Computed values

rev-vdW-DF2//r2SCAN+rVV10 run on Re(0001) with 1.0 F/nm² on the terrace, etch step *Re + *F → ReF(g) (the Re is an adatom, and takes F from the terrace), 1.05 nm² cell (remark: not checked against measurements; the open-shell product is less sure) finished: reaction energy (to the separated products) = 6.33 eV, desorption energy of the gaseous product = 7.38 eV
RPBE//rev-vdW-DF2 run on step in which adsorbed CH₂C(CH)CH₂ and adsorbed O react to give adsorbed CH₂C(C)CH₂ and adsorbed OH on Ru(101̄1) (remark: not checked against measurements) finished: reaction energy (each species adsorbed separately) = 0.01 eV
optB88-vdW//rev-vdW-DF2 run on the reaction BCl2* → BCl* + Cl* on Mo(110) precovered with 23.2 B per nm², 1.12 nm² cell (remark: not checked against measurements) finished: reaction energy (each species adsorbed separately) = -0.62 eV
RPBE//rev-vdW-DF2 run on reaction Ir(hfac)(CO)2* + H* → Ir(CO)2* + Hhfac* on Ir(111), Hhfac: hexafluoroacetylacetone (enol), hfac: hexafluoroacetylacetonate (remark: this method puts whole depositions too far uphill) finished: reaction energy (each species adsorbed separately) = -0.17 eV
optB88-vdW//rev-vdW-DF2 run on the reaction cyclo[CH2CH2CH2CH2CH2CH2CH2CH]* → cyclo[CH2CH2CH2CH2CH2CH2CHCH]* + H* on Cu(111) (remark: not checked against measurements) finished: reaction energy (each species adsorbed separately) = -0.21 eV
RPBE//rev-vdW-DF2 run on CH₂CCHCCH(a) → CH₂CCHCC(a) + H(a) on RhAl(110)-Al/Rh (remark: not checked against measurements) finished: reaction energy (each species adsorbed separately) = 0.56 eV
RPBE//rev-vdW-DF2 run on reaction CN* → C* + N* on Al/Ni-terminated NiAl(110) precovered with 10.7 O per nm², 0.94 nm² cell (remark: not checked against measurements; the surface itself rearranges) finished: reaction energy (each species adsorbed separately) = 0.22 eV
optB88-vdW//r2SCAN+rVV10 run on amorphous Al2O3 with 7.2 OH per nm², reaction EtI → I* + C2H5* (EtI = iodoethane), 1.11 nm² cell (remark: not checked against measurements; one patch of a glass that a learned potential made; other bonds change too; the slab has a lower form) finished: reaction energy (from the separated reactants to the adsorbed products, with the surface annealed) = -0.22 eV
r2SCAN+rVV10//rev-vdW-DF2 run on the reaction SiH3SiH* → SiH3* + SiH* on Si-terminated IrSi(011) (axes b < a < c) (remark: not checked against measurements) finished: reaction energy (each species adsorbed separately) = -1.10 eV
optB88-vdW//rev-vdW-DF2 run on the reaction AlH(CH3)I* → AlHI* + CH3* on Al-terminated θ-CuAl2(001) (remark: this method puts whole depositions too far uphill) finished: reaction energy (each species adsorbed separately) = 0.26 eV
r2SCAN+rVV10 run on Cl-covered Si₀.₅Ge₀.₅(100) surface (2×1, 1 Cl on each dimer atom), etch step (*Ge)SiCl3 + *Ge-Cl → *Ge-*Ge + SiCl4(g), where the two that stay were already bonded before the step (SiCl4 leaving, with a neighbour's Cl; once the site has reacted with 2 HCl), at the Si that starts bonded to Cl at 2.03, Cl at 2.03, Cl at 2.04 and Ge at 2.43 Å, whose 2.43 Å bond breaks, 1.22 nm² cell (remark: this method missed its lab check on desorption; includes the strain of a crowded layer; may include the relief of strain in an etched pit; one random arrangement of the alloy) finished: reaction energy (to the separated products) = 0.75 eV
rev-vdW-DF2 run on the reaction Ta(NH2)F2* → Ta(NH)F2* + H* on N-terminated ε-TaN(10-11) (remark: this method puts whole depositions too far uphill) finished: reaction energy (each species adsorbed separately) = -1.07 eV